DFT results

formula & case & functional & remark & maximum penetration depth of Xe below the topmost surface atom (negative if above it) [Å] & projectile–Pt distance of closest approach [Å] & maximum recoil energy of any Pt target atom [eV] \\
\hline
uncovered Pt(111) substrate & one impact of a neutral 6.8 eV Xe atom, polar angle of incidence 30°, impact parameters of 2.00 Å and 1.15 Å with respect to two first-layer Pt atoms, surface temperature 0 K & r2SCAN molecular dynamics & one trajectory, not a mean & -1.62 & 2.22 & 1.32 \\